Computed values

Crystal & Space group & Method & Magnetic moment [Bohr magnetons per atom] \\
\hline
Pt2Lu2La & P3m1, trigonal & r2SCAN & 0.00 \\
CsKTa2O6 & C2/m & r2SCAN & 0.00 \\
CaC2-III & C2/m, monoclinic & r2SCAN & 0.00 \\
RuCr2Li4O7 & P1, triclinic & r2SCAN+rVV10 & 0.29 \\
SnIn4TeS4 & R3m, rhombohedral & r2SCAN+rVV10 & 0.00 \\
Sc5Lu7O18 & Pm, monoclinic & HSE06 & 0.00 \\
Co2CuKSe3 & Fmmm, orthorhombic & r2SCAN & 0.00 \\
Tl3VBr5 & P63/mcm & r2SCAN+U & 0.00 \\
beta-TiBr3 & P63/mcm & r2SCAN+U+rVV10 & 0.00 \\
TiZrO4 & P2/c, monoclinic & HSE06 & 0.00 \\
TaSiB & Cmcm, orthorhombic & r2SCAN & 0.00 \\
Ca2Pd3Be & P63/mmc & r2SCAN & 0.00 \\